TiSi2 [Cmcm, orthorhombic], N_{i} by PBEsol + defect scattering theory (remark: not checked against measurements; another form has nearly the same energy) => residual resistivity in the dilute limit (averaged over directions) 40.0 μΩ cm per at.%
MoSi2 [I4/mmm, tetragonal], Cl_{i} by PBEsol + defect scattering theory (remark: not checked against measurements; only the initial slope, as a whole at.% may add far less; may not be converged with the cell's size) => residual resistivity in the dilute limit (averaged over directions) 64.0 μΩ cm per at.%
CoSi2 [Fm-3m, cubic], B_{Co} by r²SCAN + defect scattering theory (remark: not checked against measurements) => residual resistivity in the dilute limit 8.51 μΩ cm per at.%
Al3Sc [Pm-3m, cubic], In_{Sc} by r²SCAN + defect scattering theory (remark: not checked against measurements) => residual resistivity in the dilute limit 16.3 μΩ cm per at.%